Formula & Case & Method & Remark & Result \\
\hline
Si(111), with one H on each top Si atom & etch step (*Si)SiH3 + HF(g) → *SiH + SiH3F(g) (HF breaking the last Si-Si back bond), 1.15 nm² cell & ωB97M-V//r²SCAN+rVV10 & r2SCAN+rVV10 missed its lab check on barriers & intrinsic activation energy (relative to the adsorbed reactant) 1.62 eV; transition-state energy relative to the separated reactants 1.50 eV; backward barrier from the adsorbed product state 2.61 eV \\
zincite (ZnO) & N interstitial defect (N_i), net spin 1 μB at charge +2 and 2 μB at charge +1, in a metastable form at charge +2 & HSE06 + one-dimensional multiphonon theory & one charge is never the lowest (negative U); other routes probably dominate; such values missed their lab check badly, and real capture can be far faster & direct multiphonon electron capture cross-section at 300 K, charge state +2 3.2e-18 cm²; direct multiphonon electron capture cross-section at 150 K, charge state +2 4.8e-19 cm²; direct multiphonon electron capture cross-section at 450 K, charge state +2 1.1e-17 cm²; direct multiphonon rate coefficient for electron capture at T = 300 K into the defect with initial charge q = +2 7.6e-11 cm³/s; apparent activation energy for thermally activated electron capture, from σn(T) near 300 K, capture at charge +2 0.08 eV \\
TiN(111) with a full O layer on the sites of the next N layer and one third of the O terminated by H, versus amorphous SiO2 (4.1 OH/nm²) & initial uptake of dicarbonyl(methylcyclopentadienyl)(nitrosyl)molybdenum with no inhibitor, precursor at 10 Pa & transition-state theory on optB88-vdW//r²SCAN+rVV10 (no better than guessing on published processes) & r2SCAN+rVV10 missed its lab check on sticking probabilities; first steps on ideal surfaces, not a film's selectivity; one patch of a glass that a learned potential made; the slab has a lower form; this approach missed its lab check on selectivity; uptake on oxidised TiN may be too low & log₁₀(r(oxidised TiN)/r(SiO2)), T = 250 °C 0.1; log₁₀(r(oxidised TiN)/r(SiO2)), T = 350 °C -0.1 \\
Ru_4 adsorbed on pristine CoSi2(111) with an outermost Si-Co-Si trilayer & lowest form found, unreacted with the surface & RPBE & the same calculation in r2SCAN+rVV10 missed its lab check; rests on an intact structure that is metastable against reacting with the surface; the flat form isn't level & single-atom removal energy, referenced to an isolated adatom on the surface 0.10 eV \\
the gas-phase ion-pair formation e⁻ + RuCp2 → RuCp⁺ + Cp⁻ + e⁻ & - & r²SCAN-D4//ωB97X-D3(BJ) & not checked against measurements & Eth (thermochemical, 0 K) 9.91 eV \\
2×1-reconstructed clean Ge(001) surface at −1.5% biaxial in-plane strain & reaction Ge2H6(g) → GeH3* + GeH3* (dissociative adsorption; the two halves go to facing atoms of two dimer rows) at whichever two nearby dimer atoms give the lowest path (bare Ge and bare Ge), 2.48 nm² cell & r²SCAN+rVV10 & this method missed its lab check on barriers; a lower path may exist & activation barrier from the adsorbed state 0.55 eV; transition-state energy relative to the separated reactants -0.02 eV; energy barrier of the reverse step 1.50 eV; overall activation energy, largest rise from any state to a later one 0.55 eV \\
clean (100)-oriented TiN surface & reaction Ru(tmm)(CO)3 → Ru(tmm)(CO)2* + CO* (Ru(tmm)(CO)3 = tricarbonyl(trimethylenemethane)ruthenium) at a full inhibitor layer of butylamine (bound by BuNH2 → C4H10N* + ½ H2; 5.6 per nm²), 1.78 nm² cell & optB88-vdW//r²SCAN+rVV10 & not checked against measurements; from a constrained structure, not a true saddle; its electronic state is in doubt & Ea from the adsorbed state 4.08 eV \\
layered Sr-doped Pca2₁ ZrO2, Sr on 6.25% of cation sites filling adjacent cation planes ⊥ b in turn, with compensating vacancies on 3.12% of O sites & stress-free, Zr30Sr2O62 cell, single domain, axis 1 the long one and 3 along the polarization as counted from fluorite & DFT (LDA) & not checked against measurements & C11 349 GPa; C22 353 GPa; C33 365 GPa; C23 130 GPa; C13 120 GPa; C12 146 GPa \\